Compound  Space group  Functional  Result
tetragonal Gd3 Hf1 K1 Mg1 O8  P-42_1m  DFT-r2SCAN  volume per atom 13.9 Å³/atom
(001)-oriented tetragonal N5 Ti8 surface  P-4m2  DFT-r2SCAN  specific surface energy 1.82 J/m2